Formula, Space group, Method, Remark, Result
BeSnP2, I-42d, r2SCAN meta-GGA, -, percent change of axes for 1 percent of volume (a) 0.33; percent change of axes for 1 percent of volume (c) 0.33
Mg2MnCr3S8, R-3m, r2SCAN meta-GGA, "In frozen waves, with the same functional and other k-points, the mode nearest to the one at 107 cm⁻¹ lies at 118, so that frequency is doubtful", percent change of axes for 1 percent of volume (a) 0.33; percent change of axes for 1 percent of volume (c) 0.35
Rb2CoI4, P21/m, r²SCAN+U+rVV10, -, percent change of axes for 1 percent of volume (a) 0.49; percent change of axes for 1 percent of volume (b) 0.36; percent change of axes for 1 percent of volume (c) 0.11
Ba2PO3N, Pnma, r2SCAN meta-GGA, -, percent change of axes for 1 percent of volume (a) 0.26; percent change of axes for 1 percent of volume (b) 0.37; percent change of axes for 1 percent of volume (c) 0.37
BaCaMgSbAs, Cmc21, r²SCAN+rVV10, -, percent change of axes for 1 percent of volume (a) 0.27; percent change of axes for 1 percent of volume (b) 0.32; percent change of axes for 1 percent of volume (c) 0.40
SrB2S4, R-3, r2SCAN meta-GGA, -, percent change of axes for 1 percent of volume (a) 0.14; percent change of axes for 1 percent of volume (c) 0.72
LaFeSi, P4/nmm, r2SCAN meta-GGA, -, percent change of axes for 1 percent of volume (a) 0.23; percent change of axes for 1 percent of volume (c) 0.54
inverse trirutile Cr2TeO6, -, r²SCAN+U, -, percent change of axes for 1 percent of volume (a) 0.38; percent change of axes for 1 percent of volume (c) 0.23
NaP4N7, C2/c, r2SCAN meta-GGA, -, percent change of axes for 1 percent of volume (a) 0.41; percent change of axes for 1 percent of volume (b) 0.35; percent change of axes for 1 percent of volume (c) 0.21
χ-WCo3, -, r2SCAN meta-GGA, -, percent change of axes for 1 percent of volume (a) 0.32; percent change of axes for 1 percent of volume (c) 0.35
LuTa3O9, P21/m, r2SCAN meta-GGA, -, percent change of axes for 1 percent of volume (a) 0.35; percent change of axes for 1 percent of volume (b) 0.30; percent change of axes for 1 percent of volume (c) 0.36
AlZr3N2, P63/mmc, r2SCAN meta-GGA, -, percent change of axes for 1 percent of volume (a) 0.32; percent change of axes for 1 percent of volume (c) 0.37
YCo2B2, I4/mmm, r2SCAN meta-GGA, -, percent change of axes for 1 percent of volume (a) 0.23; percent change of axes for 1 percent of volume (c) 0.53
LaAu, Cmcm, r2SCAN meta-GGA, -, percent change of axes for 1 percent of volume (a) 0.42; percent change of axes for 1 percent of volume (b) 0.31; percent change of axes for 1 percent of volume (c) 0.26
Pd2Al, Pnma, r2SCAN meta-GGA, -, percent change of axes for 1 percent of volume (a) 0.42; percent change of axes for 1 percent of volume (b) 0.24; percent change of axes for 1 percent of volume (c) 0.34
MoB3, R-3m, r2SCAN meta-GGA, -, percent change of axes for 1 percent of volume (a) 0.28; percent change of axes for 1 percent of volume (c) 0.43